DFT results

r2SCAN meta-GGA gives a Zn atom (bonded to 4 O; 3.97 Å from the defect) at an O vacancy (charge +2; the missing O was bonded to 1 In and 2 Ga; nearest metals In at 2.5 Å, Ga at 2.6 Å, Ga at 2.8 Å, Zn at 3.3 Å and Zn at 3.3 Å) in low-density amorphous structure of InGaZnO4 at 4.75 grams per cubic centimetre (remark: such values missed their lab check; a learned potential made the glass) a C_Q(⁶⁷Zn) of 25.6 MHz and an EFG asymmetry parameter η of 0.44.

r2SCAN meta-GGA gives a Zn atom (bonded to 4 O; 3.29 Å from the defect) at interstitial H (charge -1; as H on metal; nearest metals Ga at 1.6 Å, Zn at 1.9 Å, Zn at 2.6 Å, Ga at 2.7 Å and Ga at 3.1 Å) in amorphous In-Ga-Zn oxide (In:Ga:Zn = 1:3:6) (remark: such values missed their lab check; a learned potential made the glass; usually not the lowest form at this charge) a C_Q(⁶⁷Zn) of 14.9 MHz and an EFG asymmetry parameter η of 0.15.